Simulation summary

compound	system	theory	d_min(Cl_molecule–W_surface) [Å]	d_min(Mo_molecule–W_surface) [Å]	Mo height of the precursor above the pristine layer's top heavy atom [Å]	net QTAIM (Bader) charge of the adsorbed species [e]
clean tungsten (110) surface	MoCl5 adsorbed on a full inhibitor layer of trimethoxy(phenyl)silane (bound by SiPh(OMe)3 → SiC9H13O3* + ½ H2; 1.3 per nm²), less one molecule per cell,, supercell area of 1.48 nm²	r²SCAN+rVV10	2.43	2.61	-3.1	-1.82